Simulation summary

Within revTPSS, hcp aluminium [P63/mmc] is found to have a density of electronic states g(E) within roughly 0.4 eV on either side of the Fermi level of 0.398 states/eV per atom. Within HSEsol, Cd on the Pd site in ScZr2PdCu2Al3 [Amm2] (on 1 of 4 sublattice sites) is found to have a density of electronic states g(E) within roughly 0.4 eV on either side of the Fermi level of 0.469 states/eV per atom. Within vdW-DF2, Ni3AuSn6 [C2/m] is found to have a density of electronic states g(E) within roughly 0.4 eV on either side of the Fermi level of 0.395 states/eV per atom. Within PBEsol, AuSeO4 [I-4] (remark: doubtful: the average over energy may be far from the value at the Fermi level itself, and can even change the other way) is found to have a density of electronic states g(E) within roughly 0.4 eV on either side of the Fermi level of 0.461 states/eV per atom. Within HSE06, SrPd4Al8 [C2/m] is found to have a density of electronic states g(E) within roughly 0.4 eV on either side of the Fermi level of 0.235 states/eV per atom. Within LDA, Au6Ag [P4/mmm] is found to have a density of electronic states g(E) within roughly 0.4 eV on either side of the Fermi level of 0.255 states/eV per atom. Within rVV10, Br on the Te site in ordered PtSe1.5Te0.5 [Pm] (on 1 of 4 sublattice sites) is found to have a density of electronic states g(E) within roughly 0.4 eV on either side of the Fermi level of 0.383 states/eV per atom. Sn substituting for Hf (site 1 of 2) in Hf2CSe [R3m] (1 in 14) was studied in OFR2, where its density of electronic states g(E) within roughly 0.4 eV on either side of the Fermi level equals 0.222 states/eV per atom. Within PBEsol, CsLiHgF6 [P312] (remark: doubtful: the cells may differ in a second way, such as a distortion that only some of them made, so their differences needn't come from the stated change) is found to have a density of electronic states g(E) within roughly 0.4 eV on either side of the Fermi level of 0.606 states/eV per atom. PuRu3C [Pm-3m] was studied in WC, where its density of electronic states g(E) within roughly 0.4 eV on either side of the Fermi level equals 1.668 states/eV per atom, its near-EF spin polarization equals 73.74 % and its max. atomic spin moment ms equals 4.253 μ_B. MgZr3Ir2NiAlGa [Pm] was studied in r²SCAN, where its density of electronic states g(E) within roughly 0.4 eV on either side of the Fermi level equals 0.557 states/eV per atom and its ΔE_mix vs. Amm2 MgZr3Ir2NiAl2 and Amm2 MgZr3Ir2NiGa2 equals -0.178 meV atom⁻¹. A neutral P vacancy (5-fold site) in La3Cu4P4O2 [I4/mmm] (simulation box of 26 atoms) was studied in HSE06, where its density of electronic states g(E) within roughly 0.4 eV on either side of the Fermi level equals 0.173 states/eV per atom.